DFT results

[r2SCAN on HSE06 geometries] h-BN (P63/mmc), Al on B's site next to Al on B's site, at the measured lattice, charge +1, spin 1/2, about C2 symmetry, nucleus: B with 3 N at 1.41 to 1.43 Å, 1.41 Å from the atom with the most spin (remark: in a test radical the isotropic part was over 25% off the all-electron value): isotropic ¹¹B hyperfine coupling a = -25.7 MHz, axial ¹¹B hyperfine coupling b (A∥ = a + 2b) = 2.96 MHz